r2SCAN run on SnV6Ge in Amm2 finished: resistivity times mean free path along worst axis = 24.1 ×10⁻¹⁶ Ω m², spin polarisation of current = 30 %
r2SCAN run on La6ZnGa3 in P21/m finished: resistivity times mean free path along worst axis = 44.5 ×10⁻¹⁶ Ω m²
r2SCAN run on Zr4Cr in I4/m finished: resistivity times mean free path along worst axis = 21.3 ×10⁻¹⁶ Ω m²
r2SCAN run on Y6As3PSe2 in C2/m finished: resistivity times mean free path along worst axis = 24.5 ×10⁻¹⁶ Ω m²
r2SCAN run on NiMgCaGe2 in I-4m2 finished: resistivity times mean free path along worst axis = 19.8 ×10⁻¹⁶ Ω m²
r2SCAN run on Al2Co3Mg in P4/mmm finished: resistivity times mean free path along worst axis = 20.8 ×10⁻¹⁶ Ω m²
r2SCAN run on Ca4PdGa3 in Pmm2 finished: resistivity times mean free path along worst axis = 57.9 ×10⁻¹⁶ Ω m²
r2SCAN run on Al5V2 in P4/mbm finished: resistivity times mean free path along worst axis = 67.9 ×10⁻¹⁶ Ω m²
r2SCAN run on Ti4V2C3As3 in C2/c finished: resistivity times mean free path along worst axis = 20.8 ×10⁻¹⁶ Ω m²
r2SCAN run on Sn2SbO6 in P42/mnm finished: resistivity times mean free path along worst axis = 41.8 ×10⁻¹⁶ Ω m²
r2SCAN run on Sr2RhSi3 in Fmmm finished: resistivity times mean free path along worst axis = 183 ×10⁻¹⁶ Ω m²
r2SCAN run on SnZn2La3 in P-3m1 finished: resistivity times mean free path along worst axis = 33.0 ×10⁻¹⁶ Ω m²
r2SCAN run on CoNb6As2 in P-62m finished: resistivity times mean free path along worst axis = 16.5 ×10⁻¹⁶ Ω m²
r2SCAN run on In3Y9N2 in P-3m1 finished: resistivity times mean free path along worst axis = 40.3 ×10⁻¹⁶ Ω m², spin polarisation of current = 6 %
r2SCAN run on Al3Pd2Ca3 in Pnma finished: resistivity times mean free path along worst axis = 40.5 ×10⁻¹⁶ Ω m²
r2SCAN run on CuPd2Y8 in C2/m finished: resistivity times mean free path along worst axis = 30.5 ×10⁻¹⁶ Ω m², spin polarisation of current = 0.0 %
r2SCAN run on ZnP3O9 in Cc finished: resistivity times mean free path along worst axis = 213 ×10⁻¹⁶ Ω m², spin polarisation of current = -100 %
r2SCAN run on ZnNi3La2 in Fmmm finished: resistivity times mean free path along worst axis = 17.0 ×10⁻¹⁶ Ω m²
r2SCAN run on SnAuCa in Imm2 finished: resistivity times mean free path along worst axis = 38.5 ×10⁻¹⁶ Ω m²
r²SCAN+rVV10 run on RuTl2KBr8 in P2/m finished: resistivity times mean free path along worst axis = 66.7 ×10⁻¹⁶ Ω m²
r2SCAN run on Ti2ZrGe in Cmcm finished: resistivity times mean free path along worst axis = 59.0 ×10⁻¹⁶ Ω m²
r2SCAN run on YLaSi in I4/mmm finished: resistivity times mean free path along worst axis = 95.9 ×10⁻¹⁶ Ω m², spin polarisation of current = 54 %
r2SCAN run on TbLiGe in P-62m finished: resistivity times mean free path along worst axis = 618 ×10⁻¹⁶ Ω m²
r2SCAN run on YCa in P3m1 finished: resistivity times mean free path along worst axis = 346 ×10⁻¹⁶ Ω m²